{"formula": "RhTaZr2", "sg": "P4/mmm", "xc": "WC", "calculated band gap [eV]": 0.0}
{"formula": "CdAsP", "sg": "I212121", "xc": "LAK", "calculated band gap [eV]": 1.1}
{"formula": "Cd7S2Se2Te3", "sg": "R3m", "xc": "PBEsol+D3(BJ)", "calculated band gap [eV]": 0.0}
{"formula": "GaZnRh4Sc2", "sg": "P4/mmm", "xc": "MS0", "calculated band gap [eV]": 0.0}
{"formula": "NbHf3CN3", "sg": "P4/mmm", "xc": "HISS", "calculated band gap [eV]": 0.0}
{"formula": "PtSr2O4", "sg": "Imma", "case": "at the lattice parameters of Ca2PtO4", "xc": "r²SCAN", "calculated band gap [eV]": 1.4}
{"formula": "ZnGeSb", "sg": "P-3m1", "xc": "optPBE-vdW", "calculated band gap [eV]": 0.0}
{"formula": "SnSiGe2", "sg": "P3m1", "case": "under 1.5 GPa pressure", "xc": "GGA-PBEsol", "calculated band gap [eV]": 0.0}